First-principles data

According to transition-state theory on rev-vdW-DF2//r2SCAN+rVV10, HfI4 adsorbed on a full inhibitor layer of (dimethylamino)trimethylsilane (bound by SiMe3(NMe2) → SiC5H14N* + ½ H2; 1.9 per nm²), less one molecule per cell, on clean ruthenium (0001) surface (1.57 nm² surface unit cell) (remark: not checked against measurements; with estimated vibrations) has a kB T² d ln k_des/dT for molecular desorption at 250 °C of 4.25 eV, a log10 of the rate coefficient for molecular desorption in s⁻¹ at 150 °C of -32.1, a log10 of the rate coefficient for molecular desorption in s⁻¹ at 250 °C of -22.4 and a log10 of the rate coefficient for molecular desorption in s⁻¹ at 350 °C of -15.9. According to transition-state theory on HSE06-D3(BJ)//r2SCAN+rVV10, (1,3-cyclohexadiene)(p-cymene)ruthenium adsorbed on methylated a-SiO2 slab modeling SiOCH, bearing 2.8 Si-CH3 groups and 1.4 OH groups per nm² (1.45 nm² surface unit cell) (remark: not checked against measurements; one patch of a glass that a learned potential made; the slab may have a lower form) has a kB T² d ln k_des/dT for molecular desorption at 250 °C of 0.90 eV, a log10 of the rate coefficient for molecular desorption in s⁻¹ at 150 °C of 8.3, a log10 of the rate coefficient for molecular desorption in s⁻¹ at 250 °C of 10.4, a log10 of the rate coefficient for molecular desorption in s⁻¹ at 350 °C of 11.8 and a log10 of the rate coefficient for molecular desorption in s⁻¹ at 450 °C of 12.7. At the transition-state theory on HSE06-D3(BJ)//r2SCAN+rVV10 level, 3-hexyne adsorbed on a-Si3N4 with 4.3 NH2/nm² and 4.3 NH/nm² (1.16 nm² surface unit cell) (remark: not checked against measurements; one patch of a glass that a learned potential made; the slab has a lower form) shows a kB T² d ln k_des/dT for molecular desorption at 250 °C of 0.72 eV, a log10 of the rate coefficient for molecular desorption in s⁻¹ at 150 °C of 8.3, a log10 of the rate coefficient for molecular desorption in s⁻¹ at 250 °C of 9.9, a log10 of the rate coefficient for molecular desorption in s⁻¹ at 350 °C of 11.0 and a log10 of the rate coefficient for molecular desorption in s⁻¹ at 450 °C of 11.8. According to transition-state theory on r2SCAN+rVV10, (cyclopentadienyl)tris(dimethylamido)hafnium adsorbed on a full inhibitor layer of trimethoxy(phenyl)silane (bound by SiPh(OMe)3 → SiC9H13O3* + ½ H2; 1.3 per nm²) on bare W(110) (1.48 nm² cell) (remark: not checked against measurements; with estimated vibrations) has a kB T² d ln k_des/dT for molecular desorption at 250 °C of 1.07 eV, a log₁₀ of the Arrhenius prefactor for desorption of the intact molecule, in s⁻¹, at 250 °C of 19.1, a log10 of the rate coefficient for molecular desorption in s⁻¹ at 150 °C of 6.4, a log10 of the rate coefficient for molecular desorption in s⁻¹ at 250 °C of 8.8 and a log10 of the rate coefficient for molecular desorption in s⁻¹ at 350 °C of 10.5. According to transition-state theory on optB88-vdW//r2SCAN+rVV10, dicarbonyl(methylcyclopentadienyl)(nitrosyl)molybdenum adsorbed on a full inhibitor layer of acetylacetone (enol) (bound by Hacac → C5H7O2* + ½ H2; 3.3 per nm²), less one molecule per cell, on clean molybdenum (110) surface (1.54 nm² surface unit cell) (remark: not checked against measurements; with estimated vibrations) has a kB T² d ln k_des/dT for molecular desorption at 250 °C of 1.04 eV, a log10 of the rate coefficient for molecular desorption in s⁻¹ at 150 °C of 9.0, a log10 of the rate coefficient for molecular desorption in s⁻¹ at 250 °C of 11.3 and a log10 of the rate coefficient for molecular desorption in s⁻¹ at 350 °C of 12.9. According to transition-state theory on r2SCAN+rVV10, MoO2Cl2 adsorbed on a full inhibitor layer of (dimethylamino)trimethylsilane (bound by SiMe3(NMe2) + H* → SiC3H9* + C2H7N; 2.7 per nm²), less one molecule per cell, on amorphous Al2O3 surface with an OH density of 7.2 nm⁻² (1.11 nm² surface unit cell) (remark: not checked against measurements; one patch of a glass that a learned potential made; the slab has a lower form; with estimated vibrations) has a kB T² d ln k_des/dT for molecular desorption at 400 °C of 1.44 eV, a log₁₀ of the Arrhenius prefactor for desorption of the intact molecule, in s⁻¹, at 400 °C of 17.3, a log10 of the rate coefficient for molecular desorption in s⁻¹ at 250 °C of 3.5, a log10 of the rate coefficient for molecular desorption in s⁻¹ at 400 °C of 6.6 and a log10 of the rate coefficient for molecular desorption in s⁻¹ at 550 °C of 8.5. At the transition-state theory on ωB97M-V//r2SCAN+rVV10 level, dimethylbis(methylcyclopentadienyl)hafnium adsorbed on a full inhibitor layer of butanethiol (bound by BuSH + OH* → C4H9S* + H2O; 3.3 per nm²), less one molecule per cell, on amorphous HfO2 with 6.7 OH per nm² (1.19 nm² cell) (remark: not checked against measurements; one patch of a glass that a learned potential made; with estimated vibrations) shows a kB T² d ln k_des/dT for molecular desorption at 250 °C of 0.90 eV, a log10 of the rate coefficient for molecular desorption in s⁻¹ at 150 °C of 7.6, a log10 of the rate coefficient for molecular desorption in s⁻¹ at 250 °C of 9.7 and a log10 of the rate coefficient for molecular desorption in s⁻¹ at 350 °C of 11.0. At the transition-state theory on HSE06-D3(BJ)//r2SCAN+rVV10 level, H2 adsorbed on amorphous Ta2O5 with 4.7 OH per nm², carrying the product of O-H* + MoF6 → O-MoF5* + HF (1.27 nm² cell) (remark: not checked against measurements; one patch of a glass that a learned potential made; the precursor's own reaction is doubtful; the slab has a lower form) shows a kB T² d ln k_des/dT for molecular desorption at 250 °C of 0.01 eV, a log10 of the rate coefficient for molecular desorption in s⁻¹ at 150 °C of 12.6, a log10 of the rate coefficient for molecular desorption in s⁻¹ at 250 °C of 12.7, a log10 of the rate coefficient for molecular desorption in s⁻¹ at 350 °C of 12.7 and a log10 of the rate coefficient for molecular desorption in s⁻¹ at 450 °C of 12.7.